1. Al2 C4 Ta1 Ti5 (P3m1, #156), +2.4% biaxial strain in the (0001) plane: PBEsol volume 13.0 Å³ per atom
2. As1 H1 Sr2 (P4/mmm, #123): PBE elastic constant C44 14.72 GPa, Poisson's ratio (Hill average) 0.217, longitudinal speed of sound in a polycrystal 4.206 km/s, transverse speed of sound in a polycrystal 2.530 km/s, elastic Debye temperature 278.6 K
3. Cu4 K1 Se3 (P4/mmm, #123): r²SCAN+D3(BJ) density of states within about 0.2 eV of the Fermi level 0.414 states/eV per atom
4. Al3 Ga1 N4 (P3m1, #156), -1.5% biaxial strain in the (0001) plane: PBEsol energy relative to the unstrained cell 7.143 meV/atom, mean in-plane stress, positive in tension -7.162 GPa